Within r²SCAN+rVV10, the band of the Si-O stretch of OH bonded to Si (the lower in wavenumber of 2 such; one mode per cell) at the reacting site before the step O-H* + O-Hf(NEtMe)3* → (O)2Hf(NEtMe)2* + HNEtMe (earlier: Hf(NEtMe)4 binds at O-H and loses NEtMe as HNEtMe) on amorphous SiO2 with 4.1 OH/nm² (1.5 nm² cell) (remark: not checked against measurements; one small patch, and a learned potential made the glass; less sure, as it couples to atoms that were held) is found to have an IR intensity per cell with the field normal to the surface of 9.5 km/mol.